Calculated properties

r²SCAN gives an interstitial O2 molecule in amorphous Ga-Zn oxide (Ga:Zn = 1:2) (Fermi level at the conduction band minimum, against O2 gas) (remark: a learned potential made the glass; not checked against measurements, and a related check on crystals missed; without dispersion) a standard deviation of the formation energy across sites adjacent to voids in charge state 0 of 0.27 eV, a standard deviation of the formation energy across sites adjacent to voids in charge state -1 of 0.33 eV and a standard deviation of the formation energy across sites adjacent to voids in charge state -2 of 0.34 eV.
HSE gives an interstitial H2O (molecular or as 2 OH) in low-density amorphous InGaZnO4 (ρ = 5.53 g/cm³) (Fermi level at the conduction band minimum, against water vapour) (remark: a learned potential made the glass; not checked against measurements, and a related check on crystals missed; without dispersion) a standard deviation of the formation energy over sites neighboring voids, charge state 0, as two OH groups of 0.34 eV.
r²SCAN gives an interstitial N2 molecule in amorphous Ga-Zn oxide (Ga:Zn = 1:5) (Fermi level at the conduction band minimum, against N2 gas) (remark: a learned potential made the glass; not checked against measurements; without dispersion) a standard deviation of the formation energy across sites adjacent to voids in charge state 0 of 0.35 eV.